Relaxed structures from a DFT study of S on Zn's site at the perfect screw dislocation in ZnS (F-43m)

They can include metastable forms and reference structures, such as a clean host or a free molecule. Learned potentials proposed many of the starting structures, and made any amorphous part.

The defect in the dipole's cell (S289Zn287), relaxed in r2SCAN:
576
Lattice="20.1315 -18.6379 1.9058 19.5898 18.6379 -1.9058 0 0 15.2456" pbc="T T T"
S 11.773 8.862 -0.8
Zn 27.189 9.754 -0.749
S 16.177 5.769 -0.571
S 22.779 5.876 -0.557
S 24.981 8.992 -0.603
Zn 13.97 9.643 -0.581
Zn 18.367 6.578 -0.517
S 18.373 8.907 -0.484
Zn 20.561 9.715 -0.488
S 13.972 11.963 -0.479
S 20.556 12.043 -0.351
Zn 22.745 12.842 -0.412
Zn 16.15 12.773 -0.344
S 22.704 15.169 -0.183
S 16.132 15.096 -0.088
Zn 18.299 15.908 -0.081
S 1.885 -0.38 0.178
Zn 4.064 0.423 0.221
Zn 37.173 0.346 0.274
Zn 11.914 -2.752 0.375
S 34.989 -0.456 0.376
S 8.472 -0.355 0.407
S 4.036 2.747 0.443
Zn 6.228 3.525 0.619
Zn 32.738 3.46 0.641
S 27.269 -6.597 0.739
Zn 30.57 0.359 0.693
S 6.234 5.851 0.668
S 30.531 2.701 0.822
S 32.719 5.797 0.783
S 29.816 -3.539 0.884
Zn 8.45 6.581 0.916
Zn 28.303 6.63 1.009
Zn 9.795 -5.76 1.125
S 10.664 2.661 1.071
S 28.294 8.963 1.13
Zn 10.673 9.65 1.085
Zn 29.723 -5.776 1.2
S 28.306 -0.186 1.224
Zn 10.638 0.337 1.153
Zn 26.075 3.585 1.197
S 12.87 5.75 1.175
S 26.085 5.905 1.205
S 7.594 -6.55 1.313
Zn 12.874 3.42 1.279
Zn 15.067 6.542 1.322
S 15.075 8.869 1.331
Zn 23.867 9.752 1.323
S 9.806 -3.43 1.357
S 17.288 2.679 1.432
S 23.883 2.801 1.391
S 19.477 5.821 1.392
Zn 21.666 6.63 1.356
S 21.672 8.958 1.408
Zn 17.263 9.675 1.424
Zn 28.047 -2.427 1.54
S 15.123 -0.467 1.541
Zn 19.474 3.492 1.453
S 23.863 12.081 1.471
Zn 5.296 -2.663 1.641
S 21.719 -0.363 1.641
Zn 17.303 0.352 1.607
Zn 23.887 0.482 1.56
S 17.263 12.002 1.552
Zn 19.444 12.81 1.571
S 26.08 -3.375 1.831
S 19.411 15.136 1.801
Zn 21.587 15.942 1.754
Zn 31.755 -2.81 1.897
Zn 21.785 -2.685 1.945
S 19.621 -3.511 1.982
Zn 15.241 -2.77 2.033
S 23.968 -6.693 2.132
S 5.172 -0.358 2.109
S 38.31 -0.41 2.148
Zn 0.771 0.392 2.107
Zn 19.691 -5.831 2.246
Zn 19.745 -15.173 2.323
S 17.513 -6.641 2.319
S 13.076 -3.564 2.284
Zn 33.852 0.313 2.329
Zn 7.342 0.443 2.317
S 17.554 -15.959 2.375
S 19.73 -12.842 2.423
Zn 21.925 -12.075 2.436
S 21.898 -9.744 2.406
Zn 17.523 -8.971 2.432
Zn 15.332 -12.082 2.529
Zn 24.109 -9.056 2.479
S 26.118 -6.525 2.53
Zn 13.104 -5.876 2.537
S 31.657 -0.487 2.528
S 33.835 2.661 2.518
S 7.342 2.757 2.536
S 15.329 -9.751 2.569
S 28.584 -9.726 2.739
Zn 31.614 6.59 2.716
Zn 29.425 3.496 2.769
Zn 10.907 -8.912 2.861
Zn 9.55 3.456 2.935
S 9.557 5.785 2.853
S 29.408 5.831 2.885
S 30.852 -6.676 3.024
S 10.903 -6.579 2.984
S 11.776 8.859 3.014
S 27.193 2.822 3.082
Zn 11.767 6.535 3.061
Zn 24.973 6.664 3.129
Zn 27.187 9.752 3.063
S 11.801 -0.53 3.201
Zn 27.152 0.514 3.172
S 13.976 2.634 3.213
S 16.172 5.772 3.24
S 24.979 8.99 3.21
Zn 13.97 9.647 3.232
Zn 33.035 -5.87 3.34
Zn 6.473 -5.781 3.252
Zn 16.168 3.441 3.319
Zn 22.77 3.549 3.301
S 22.777 5.874 3.257
Zn 18.362 6.582 3.294
S 18.369 8.911 3.329
Zn 20.558 9.718 3.324
S 13.992 11.968 3.348
Zn 8.589 -2.622 3.417
Zn 13.977 0.297 3.401
S 20.587 2.731 3.366
Zn 22.743 12.844 3.4
S 6.423 -3.446 3.498
S 18.426 -0.415 3.537
S 24.998 -0.316 3.46
Zn 20.604 0.405 3.531
S 20.554 12.046 3.463
Zn 16.165 12.779 3.473
S 22.704 15.171 3.63
S 33.021 -3.572 3.68
Zn 35.164 -2.759 3.747
S 16.14 15.103 3.728
Zn 18.306 15.914 3.732
Zn 25.093 -2.66 3.751
S 22.923 -3.494 3.851
Zn 18.519 -2.732 3.87
S 16.351 -3.55 3.954
S 1.887 -0.377 3.99
Zn 4.065 0.425 4.032
S 20.851 -6.613 4.141
Zn 37.186 0.361 4.085
S 20.869 -15.917 4.216
Zn 16.404 -5.871 4.221
Zn 23.045 -5.802 4.166
Zn 11.911 -2.751 4.185
S 8.471 -0.355 4.22
S 35.004 -0.441 4.187
Zn 16.442 -15.191 4.302
Zn 23.06 -15.126 4.259
S 23.06 -12.794 4.344
Zn 18.633 -12.068 4.337
S 18.633 -9.733 4.336
Zn 20.827 -8.949 4.312
S 4.037 2.748 4.256
S 16.438 -12.855 4.42
S 25.289 -9.679 4.406
S 14.218 -6.653 4.43
Zn 6.228 3.525 4.431
Zn 25.263 -12.011 4.47
Zn 14.221 -8.979 4.489
Zn 30.56 0.333 4.512
Zn 32.729 3.451 4.453
S 6.237 5.849 4.483
S 30.523 2.679 4.636
S 32.716 5.79 4.595
S 12.014 -9.714 4.736
Zn 27.544 -8.956 4.676
S 27.773 -6.69 4.692
S 29.927 -3.591 4.686
Zn 8.462 6.544 4.754
Zn 28.3 6.623 4.819
Zn 9.793 -5.761 4.936
S 10.663 2.66 4.887
S 28.292 8.957 4.941
Zn 10.691 9.624 4.92
Zn 29.872 -5.855 5
S 28.299 -0.277 5.047
Zn 10.637 0.336 4.966
Zn 26.073 3.572 5.005
S 12.869 5.749 4.99
S 26.084 5.893 5.016
S 7.592 -6.551 5.125
Zn 12.873 3.419 5.092
Zn 15.065 6.543 5.135
S 15.073 8.871 5.147
Zn 23.864 9.752 5.134
S 9.805 -3.431 5.168
S 17.283 2.68 5.241
S 23.884 2.776 5.198
S 19.473 5.821 5.202
Zn 21.662 6.631 5.167
S 21.669 8.959 5.22
Zn 17.26 9.678 5.238
Zn 19.469 3.492 5.262
S 23.859 12.081 5.284
Zn 28.165 -2.535 5.406
S 15.119 -0.467 5.35
S 21.721 -0.384 5.443
Zn 17.299 0.353 5.415
Zn 23.89 0.452 5.35
S 17.263 12.005 5.375
Zn 19.444 12.813 5.387
Zn 5.295 -2.662 5.453
S 19.412 15.139 5.616
Zn 21.588 15.946 5.567
Zn 31.815 -2.811 5.701
Zn 21.812 -2.706 5.734
S 19.637 -3.52 5.783
S 26.162 -3.489 5.776
Zn 15.238 -2.769 5.84
S 5.172 -0.357 5.921
Zn 0.776 0.4 5.918
Zn 19.721 -5.844 6.038
S 38.316 -0.403 5.96
Zn 19.758 -15.152 6.134
S 17.53 -6.64 6.121
S 24.19 -6.569 6.079
S 13.073 -3.565 6.093
Zn 33.861 0.321 6.141
Zn 7.342 0.444 6.129
S 17.566 -15.945 6.186
S 19.754 -12.818 6.234
Zn 21.951 -12.028 6.244
S 21.959 -9.692 6.216
Zn 17.525 -8.97 6.244
Zn 15.33 -12.084 6.341
Zn 24.164 -8.911 6.28
Zn 13.102 -5.877 6.345
Zn 26.432 -5.827 6.28
S 31.67 -0.487 6.344
S 33.839 2.666 6.329
S 7.343 2.759 6.349
S 15.33 -9.751 6.381
Zn 31.611 6.586 6.526
S 28.62 -9.781 6.605
Zn 29.422 3.489 6.578
Zn 10.905 -8.915 6.672
S 9.565 5.771 6.689
S 29.406 5.825 6.696
S 10.902 -6.581 6.795
Zn 9.553 3.444 6.76
S 30.91 -6.707 6.895
S 27.192 2.802 6.887
Zn 11.775 6.523 6.886
Zn 24.971 6.66 6.936
S 11.785 8.844 6.853
Zn 27.185 9.75 6.873
S 11.8 -0.531 7.013
Zn 27.162 0.493 6.974
S 13.975 2.633 7.026
S 24.978 8.987 7.019
Zn 6.471 -5.781 7.063
Zn 16.166 3.441 7.13
Zn 22.767 3.541 7.099
S 16.171 5.772 7.053
S 22.776 5.867 7.062
Zn 18.36 6.582 7.105
S 18.366 8.912 7.142
Zn 13.974 9.637 7.055
Zn 20.555 9.719 7.136
Zn 33.062 -5.882 7.187
Zn 8.587 -2.622 7.228
Zn 13.976 0.296 7.212
S 20.585 2.723 7.17
S 13.995 11.957 7.194
Zn 22.74 12.844 7.214
S 6.421 -3.446 7.31
S 18.422 -0.421 7.34
S 25.004 -0.34 7.261
Zn 20.6 0.396 7.326
S 20.55 12.047 7.279
Zn 16.165 12.777 7.3
S 22.702 15.172 7.443
S 33.028 -3.577 7.509
S 16.137 15.101 7.548
Zn 18.303 15.913 7.548
Zn 35.169 -2.757 7.566
Zn 25.057 -2.65 7.634
S 22.904 -3.487 7.674
Zn 18.519 -2.739 7.664
S 16.35 -3.553 7.758
S 1.889 -0.373 7.801
Zn 4.067 0.432 7.843
Zn 37.19 0.363 7.896
S 20.873 -15.91 8.027
S 20.837 -6.606 7.96
Zn 16.405 -5.874 8.019
Zn 23.036 -5.815 7.957
Zn 11.909 -2.753 7.995
S 8.472 -0.356 8.032
S 35.007 -0.44 7.999
Zn 16.446 -15.186 8.112
Zn 23.063 -15.115 8.07
Zn 18.639 -12.063 8.145
S 18.643 -9.729 8.144
Zn 20.838 -8.938 8.111
S 4.039 2.756 8.066
S 16.443 -12.851 8.23
S 23.062 -12.783 8.154
S 25.272 -9.664 8.214
S 14.218 -6.655 8.236
Zn 6.23 3.538 8.239
Zn 25.262 -11.998 8.272
Zn 14.218 -8.981 8.298
S 27.504 -6.57 8.308
Zn 30.566 0.34 8.321
Zn 32.731 3.453 8.264
S 6.235 5.866 8.29
Zn 27.491 -8.906 8.424
S 30.523 2.683 8.448
S 32.716 5.791 8.406
S 12.012 -9.717 8.546
S 29.876 -3.579 8.474
Zn 8.446 6.6 8.544
Zn 28.299 6.622 8.629
Zn 29.728 -5.85 8.706
Zn 9.791 -5.762 8.746
S 10.668 2.654 8.706
Zn 10.669 9.654 8.719
Zn 10.639 0.33 8.783
Zn 26.073 3.569 8.806
S 12.875 5.744 8.814
S 26.083 5.891 8.822
S 28.29 8.956 8.75
S 7.59 -6.553 8.935
S 28.296 -0.255 8.871
Zn 12.877 3.414 8.91
Zn 23.865 9.753 8.942
S 9.803 -3.432 8.979
S 17.283 2.676 9.049
S 23.882 2.775 8.998
S 19.474 5.819 9.009
Zn 15.07 6.538 8.954
Zn 21.662 6.631 8.971
S 15.074 8.865 8.971
S 21.671 8.958 9.027
Zn 23.879 0.454 9.145
Zn 19.469 3.49 9.065
Zn 17.26 9.674 9.055
S 23.862 12.081 9.092
Zn 28.149 -2.501 9.247
S 15.118 -0.47 9.159
S 21.71 -0.374 9.248
Zn 17.297 0.348 9.22
S 17.251 12 9.203
Zn 19.435 12.808 9.205
Zn 5.294 -2.661 9.265
S 19.405 15.134 9.431
Zn 21.583 15.941 9.38
Zn 31.791 -2.821 9.493
Zn 21.78 -2.692 9.541
S 19.615 -3.517 9.59
S 26.146 -3.459 9.627
Zn 15.236 -2.774 9.646
S 5.172 -0.355 9.731
Zn 0.774 0.398 9.73
Zn 19.696 -5.842 9.84
S 38.314 -0.405 9.773
Zn 19.758 -15.151 9.945
S 17.512 -6.643 9.93
S 24.139 -6.565 9.917
S 13.071 -3.567 9.902
Zn 7.343 0.446 9.938
S 17.567 -15.944 9.997
S 19.753 -12.818 10.045
S 21.95 -9.692 10.028
Zn 17.524 -8.972 10.049
Zn 33.855 0.314 9.95
Zn 21.948 -12.027 10.055
Zn 24.148 -8.903 10.093
Zn 26.351 -5.804 10.125
S 33.835 2.661 10.14
Zn 15.33 -12.085 10.151
S 15.329 -9.753 10.19
Zn 13.099 -5.879 10.152
S 31.662 -0.496 10.152
S 7.344 2.762 10.155
Zn 31.611 6.587 10.337
S 28.577 -9.704 10.376
Zn 29.421 3.495 10.389
Zn 10.903 -8.916 10.482
S 9.555 5.797 10.478
S 29.405 5.83 10.507
S 10.899 -6.583 10.604
Zn 9.549 3.464 10.561
S 30.798 -6.672 10.651
S 27.188 2.821 10.698
Zn 11.766 6.541 10.692
Zn 24.973 6.664 10.743
S 11.76 8.869 10.655
Zn 27.187 9.752 10.683
S 11.804 -0.534 10.828
Zn 27.148 0.517 10.791
S 13.982 2.628 10.84
S 24.98 8.991 10.828
Zn 6.473 -5.78 10.873
Zn 16.173 3.434 10.944
Zn 22.765 3.552 10.899
S 16.179 5.765 10.866
S 22.776 5.876 10.868
Zn 18.368 6.575 10.917
Zn 13.959 9.642 10.865
Zn 20.561 9.714 10.947
Zn 32.984 -5.883 10.978
Zn 8.589 -2.621 11.039
Zn 13.982 0.291 11.027
S 20.583 2.733 10.977
S 18.374 8.904 10.952
S 13.927 11.963 10.999
Zn 22.745 12.842 11.023
S 6.423 -3.445 11.121
S 24.984 -0.306 11.066
Zn 20.589 0.409 11.132
S 20.557 12.042 11.087
Zn 16.116 12.769 11.111
S 18.417 -0.418 11.15
S 32.995 -3.579 11.317
S 22.704 15.169 11.252
Zn 35.144 -2.768 11.377
S 16.115 15.093 11.359
Zn 18.286 15.902 11.36
S 22.865 -3.471 11.48
Zn 18.503 -2.735 11.473
Zn 25.001 -2.604 11.453
S 16.339 -3.555 11.569
S 1.885 -0.378 11.613
Zn 4.064 0.424 11.654
Zn 37.182 0.355 11.707
S 20.871 -15.912 11.839
S 20.791 -6.608 11.772
Zn 16.393 -5.875 11.828
Zn 22.968 -5.797 11.753
Zn 11.913 -2.754 11.809
S 8.472 -0.353 11.841
S 34.998 -0.448 11.81
Zn 16.443 -15.191 11.923
Zn 23.061 -15.118 11.88
Zn 20.823 -8.941 11.918
S 4.036 2.748 11.876
S 16.438 -12.855 12.041
S 23.057 -12.786 11.966
Zn 18.634 -12.068 11.956
S 18.632 -9.734 11.955
S 25.255 -9.666 12.028
S 14.209 -6.657 12.047
Zn 6.229 3.524 12.049
Zn 25.256 -12.003 12.083
Zn 14.216 -8.983 12.108
S 27.453 -6.545 12.135
Zn 30.56 0.344 12.128
Zn 32.73 3.452 12.074
S 6.233 5.851 12.095
Zn 27.461 -8.898 12.236
S 32.714 5.79 12.216
S 29.847 -3.56 12.288
S 30.522 2.687 12.257
Zn 8.443 6.588 12.35
S 12.01 -9.717 12.357
Zn 28.302 6.631 12.44
Zn 29.691 -5.827 12.517
S 10.665 2.663 12.508
Zn 10.653 9.658 12.535
Zn 9.794 -5.761 12.557
Zn 10.638 0.338 12.589
Zn 26.071 3.591 12.618
S 12.873 5.748 12.613
S 26.084 5.909 12.633
S 28.293 8.964 12.562
S 7.593 -6.551 12.746
S 28.287 -0.234 12.678
Zn 12.876 3.417 12.716
S 9.805 -3.431 12.79
S 23.876 2.812 12.805
S 19.479 5.817 12.825
Zn 15.07 6.538 12.759
Zn 21.668 6.628 12.787
S 15.076 8.864 12.768
S 21.675 8.956 12.841
Zn 23.868 9.751 12.755
Zn 23.858 0.5 12.946
S 17.29 2.676 12.866
Zn 19.476 3.489 12.884
Zn 17.263 9.671 12.86
S 23.865 12.081 12.904
Zn 28.114 -2.477 13.04
S 15.124 -0.47 12.976
Zn 17.305 0.348 13.04
S 17.258 11.997 12.989
Zn 19.44 12.807 13.006
Zn 5.296 -2.662 13.076
S 21.697 -0.348 13.055
S 19.408 15.132 13.236
Zn 21.585 15.94 13.188
Zn 31.772 -2.814 13.308
Zn 21.747 -2.661 13.343
S 19.596 -3.512 13.401
S 26.09 -3.383 13.422
Zn 15.24 -2.773 13.465
S 5.172 -0.357 13.543
Zn 0.766 0.386 13.541
S 38.305 -0.415 13.584
S 17.491 -6.646 13.743
S 24.073 -6.574 13.7
Zn 19.663 -5.835 13.652
S 13.075 -3.566 13.718
S 17.562 -15.951 13.808
Zn 19.753 -15.158 13.756
S 21.933 -9.699 13.838
Zn 33.852 0.313 13.761
Zn 7.342 0.445 13.75
S 19.745 -12.825 13.856
Zn 21.94 -12.037 13.867
Zn 17.516 -8.975 13.86
Zn 24.128 -8.923 13.908
Zn 26.205 -5.692 13.864
Zn 15.328 -12.087 13.961
S 15.323 -9.755 14.001
Zn 13.103 -5.878 13.968
S 31.657 -0.49 13.959
S 33.834 2.66 13.95
S 7.341 2.76 13.968
Zn 31.616 6.593 14.149
S 28.564 -9.71 14.169
Zn 29.428 3.507 14.201
Zn 10.906 -8.912 14.294
S 9.555 5.793 14.282
S 29.41 5.841 14.318
S 10.902 -6.579 14.417
Zn 9.548 3.461 14.369
S 30.691 -6.662 14.498
S 27.192 2.854 14.507
Zn 11.767 6.536 14.494
S 11.804 -0.531 14.636
Zn 27.15 0.554 14.601
S 13.98 2.632 14.648
Zn 24.975 6.666 14.561
Zn 6.475 -5.781 14.685
Zn 22.772 3.55 14.729
Zn 32.926 -5.886 14.799
Zn 13.981 0.295 14.837
S 20.589 2.733 14.799
Zn 16.172 3.438 14.755
S 6.424 -3.446 14.932
Zn 8.591 -2.621 14.851
S 24.97 -0.218 14.857
S 18.427 -0.416 14.972
Zn 20.604 0.407 14.966
S 32.967 -3.583 15.132
Zn 35.123 -2.779 15.19
S 22.853 -3.41 15.266
Zn 18.514 -2.732 15.302
Zn 24.992 -2.484 15.293
S 16.348 -3.552 15.389
Zn 22.894 -5.707 15.467
S 20.863 -15.924 15.65
S 20.769 -6.608 15.581
Zn 16.442 -15.193 15.734
Zn 23.054 -15.136 15.691
Zn 20.817 -8.949 15.731
Zn 16.399 -5.871 15.654
S 23.046 -12.806 15.776
Zn 18.63 -12.071 15.767
S 18.625 -9.736 15.766
S 25.24 -9.714 15.826
S 16.435 -12.857 15.852
Zn 25.25 -12.048 15.893
Zn 14.22 -8.98 15.922
S 14.214 -6.654 15.864
Zn 27.452 -8.988 16.058
S 12.013 -9.711 16.17
